First-principles data

Crystal & Symmetry & Functional & Result \\
\hline
NiCuAs & P4/nmm & r²SCAN & volume 13.3 Å³ per atom \\
Sr3Pt3Ga8 & Immm & r²SCAN & unscreened plasma energy of free electrons 3.54 eV; least unscreened plasma energy over polarisations 3.33 eV; lowest plasmon 13.33 eV; plasmonic quality −ε1/ε2 at 633 nm 0.05; sunlight absorbed by an opaque piece 42 %; daylight through a 10 nm film 22 % \\